DFT results

La3AcH8 (Pm-3m) was studied in r²SCAN, where its 5f-projected electron count per Ac site in the occupied bands equals 0.3, its band center ε_5f − EF of occupied Ac states equals -3.26 eV, its 1s-projected electron count per H site in the occupied bands equals 1.1 and its band center ε_1s − EF of occupied H states equals -4.24 eV. Within r²SCAN, LiNiNp2S5 (Cmc21) is found to have a total magnetic moment per atom of 0.58 μ_B/atom. CaSc2Te4 (Cmcm) was studied in r²SCAN+rVV10, where its calculated minimum direct energy gap equals 0.70 eV and its calculated electronic band gap Eg with SOC included equals 0.06 eV. Within r²SCAN, TiVSb (I4/mmm) is found to have an imaginary part of the interband dielectric function at 3 eV of 12 and an imaginary part of the interband dielectric function at 5 eV of 8.4.